DFT results

CrTaO4 [Pmn21] (spins ferromagnetic) was studied in DFT (PBEsol), where its lattice constant a equals 3.032 Å, its lattice constant b equals 9.926 Å, its lattice constant c equals 4.704 Å, its density equals 6.967 g/cm³ and its mean distance to the nearest neighbour equals 1.907 Å.
Within DFT (PBEsol), Ti3NbCo8 [P-4m2] is found to have a lattice constant a of 4.644 Å, a lattice constant c of 6.568 Å, a density of 8.300 g/cm³, a mean distance to the nearest neighbour of 2.444 Å, a shortest distance from Ti to its first shell of neighbours of 2.690 Å and a longest distance from Ti to its first shell of neighbours of 2.862 Å.